First-principles data

Calculations on Dy3 F1 O4 in R-3m with DFT (r2SCAN) yield a formation energy per atom of -4.01 eV per atom. Calculations on O2 Sc1 Se1 Y1 in P3m1 (temperature: 300) with Boltzmann equation in the hybrid HSE06 yield a HSE06 lattice thermal conductivity κ_lat at room temperature, averaged over x, y and z of 6.5 W/(m·K), a lattice thermal conductivity along the least conductive direction at room temperature (BTE, HSE06) of 6.43 W/(m·K), a max-to-min anisotropy ratio of the phonon thermal conductivity at room temperature from HSE06 BTE calculations of 1.04, a mean frequency-normalised phonon linewidth at room temperature from HSE06 Boltzmann transport of 2.75 % and a fractional contribution of the wave-like channel to κ_ph at room temperature (BTE, HSE06 force constants) of 2.98 %. Calculations on the (10-11) surface of WMo6 in R-3m with r2SCAN+D4 yield a WF of 3.96 eV. With DFT (r2SCAN), we obtain for Ba1 Ga2 S6 Si1 in P1 a formation energy per atom of -1.23 eV per atom. With DFT (r2SCAN), we obtain for tellurite (tellurium dioxide) an electron effective mass m* of 0.52 m₀. Calculations on the (211) surface of TiSi31C32 in P-43m with DFT (r2SCAN) (remark: may be polar) yield a surface energy per unit area of 3.80 J/m^2. Calculations on Au1 O3 V1 in Fmmm with DFT (r2SCAN) yield a formation energy per atom of -1.68 eV per atom. With DFT (r2SCAN), we obtain for Li2HfPt2Ag in P4/mmm a ρ(300 K) of 8.8 μΩ·cm. Calculations on CoNi3Be4 in Im-3m with r2SCAN+rVV10 yield a ρ_calc of 6.60 g/cm^3, a decomposition energy ΔE_d (compound minus competing phases) of -7 meV/atom, a cohesive energy of 4.83 eV per atom and a D(E_F) of 0.14 per eV per atom. Calculations on Cs2Hg2ZnSnSb4 in P3m1 with hybrid DFT (HSE06) yield a calculated band gap of 0.00 eV. Calculations on Li2ZnI4 in Fd-3m with DD-r2SCANH with spin-orbit coupling yield a calculated band gap of 3.73 eV. Calculations on Be2SnP2Se in I-4m2 with hybrid DFT (HSE06) yield a N_v*K* (electrons, HSE06) of 4.4, a HSE06 conduction-band effective mass in the light-mass direction of 0.32 m₀, a HSE06 conduction-band effective mass in the heavy-mass direction of 0.51 m₀, a minimum vertical separation between the two lowest conduction bands near the CBM (HSE06) of 0.36 eV, an assured electron complexity factor (HSE06) of 4.3 and an assured DOS mass m_d* for electrons from HSE06 of 1.13 m₀.